BaAgZn3 (Fmm2) was studied in DFT-r2SCAN, where its elastic modulus c$_{44}$ equals 15.4 GPa, its elastic modulus c$_{55}$ equals 18.0 GPa and its elastic modulus c$_{66}$ equals 34.4 GPa.

Within DFT-r2SCAN, Pt$_{4}$NiV (No. 65) is found to have a worst-axis resistivity scaling figure of merit ρ$_{0}$ × λ of 16.2 ×10⁻¹⁶ Ω m² and a transport spin polarization of 0.0 %.

Within DFT-HSE06, HgNa$_{4}$Br$_{4}$ (No. 87) is found to have a calculated direct band gap of 5.03 eV, a calculated band gap including spin-orbit coupling of 4.81 eV and a calculated minimum direct band gap with spin-orbit coupling of 4.88 eV.

Am$_{2}$YO$_{6}$ (No. 71) was studied in DFT-r2SCAN, where its mean Bader effective charge Q$_{B}$ of Y equals 2.27 e, its mean Bader effective charge Q$_{B}$ of Am equals 2.41 e and its mean Bader effective charge Q$_{B}$ of O equals -1.18 e.

Within DFT-r2SCAN, Ga$_{2}$NbTa$_{3}$C$_{2}$ (No. 156) is found to have a ħω_p of 4.81 eV, a root-mean-square Fermi velocity of 5.77 ×10⁵ m/s, a λ × ρ$_{0}$ of 13.5 ×10⁻¹⁶ Ω m², a lowest Drude plasma frequency of 2.74 eV, a largest intraband plasma frequency of 5.56 eV and a ρ$_{0λ}$ along the best axis of 10.4 ×10⁻¹⁶ Ω m².

Within DFT-HSE06, RbLi2VS4 (Ama2) is found to have a calculated energy gap of 2.50 eV.

SnLi$_{2}$P$_{2}$O$_{7}$ (No. 2) was studied in DFT-r2SCAN, where its calculated direct band gap equals 4.65 eV and its calculated band gap including spin-orbit coupling equals 4.57 eV.

IrP$_{3}$O$_{9}$ (No. 9) was studied in DFT-r2SCAN, where its elastic modulus c$_{44}$ equals 55.8 GPa, its elastic modulus c$_{55}$ equals 46.5 GPa, its elastic modulus c$_{66}$ equals 55.9 GPa, its elastic modulus c$_{15}$ equals -20.3 GPa, its elastic modulus c$_{25}$ equals 7.0 GPa and its elastic modulus c$_{35}$ equals 3.2 GPa.

Within DFT-r2SCAN, Zn$_{3}$RhSc$_{2}$ (No. 166) is found to have an interband part of Im ε(ω) at a photon energy of 3 eV of 13 and an interband part of Im ε(ω) at a photon energy of 5 eV of 7.5.

PtNi$_{2}$Sc$_{2}$ (No. 127) was studied in DFT-r2SCAN, where its free-carrier plasma energy without interband screening equals 3.97 eV, its lowest plasmon energy equals 11.91 eV, its quasi-static Q$_{LSPR}$ (−ε$_{1}$/ε$_{2}$) at 633 nm equals 0.31, its opaque-surface solar absorptance α$_{sol}$ equals 39 %, its fraction of daylight transmitted by a 10-nm-thick film equals 24 % and its spectral extent of optical hyperbolicity equals 0.00 eV.

Bi$_{2}$Sc$_{2}$Ba$_{2}$As (No. 139) was studied in r2SCAN+rVV10, where its wavelength at the reflectance minimum equals 400 nm and its reflectance at the dip minimum equals 37 %.

MnAg$_{2}$F$_{5}$ (No. 15) was studied in r2SCAN+U, where its energy separation to the next valence band of the same spin equals 0.00 eV.

Within r2SCAN+rVV10 shifted to the HSE06 gap, Ag$_{2}$SrTeSe (No. 156) is found to have a calculated E$_{onset}$ − E$_{g}$ of 0.08 eV, a direct optical absorption onset E$_{onset}$ at 10 μm⁻¹ of 3.10 eV, an α$_{dir}$(589 nm) of 4.9 per μm and a theoretical maximum power conversion efficiency of a 0.5 μm thick solar cell from direct absorption of 29.3 %.

Within r2SCAN+rVV10, RbCaAs (P4/nmm) is found to have an effective mass of electrons in the (001) plane of 0.24 m0 and an effective mass of electrons along the crystallographic c axis of 0.34 m0.

Cs3Sn2I4Cl3 (Imm2) was studied in r2SCAN+rVV10, where its electric field gradient V$_{zz}$ at Sn equals -4.14 ×10²¹ V/m² and its electric field gradient asymmetry η at the tin nucleus equals 0.87.

Hg$_{2}$SiTe$_{4}$ (No. 121) was studied in r2SCAN shifted to the HSE06 gap with spin–orbit coupling, where its long-wavelength refractive index equals 3.14, its optical permittivity ε$_{opt}$ equals 9.87, its n(589 nm) equals 3.80, its birefringence Δn at long wavelengths equals 0.061, its double refraction for 589 nm light equals 0.034 and its direct optical absorption onset E$_{onset}$ at 1 μm⁻¹ equals 1.34 eV.